Compound  System  Theory  Remark  Shortest Si-C bond distance [Å]  max. Si-C bond distance [Å]  r(Si_ads–O_surf) [Å]  Height relative to the topmost heavy atom of the surface before adsorption [Å]
bare amorphous HfO2  Si atom (in C3H9Si; bonded to 3 C, and to O of the surface) of reacted SiMe3Cl (split into C3H9Si (on O) and Cl (on Hf)), coverage 0.84 per nm²  r²SCAN+rVV10  one small patch, and a learned potential made the glass; other products may be lower  1.85  1.90  1.68  1.0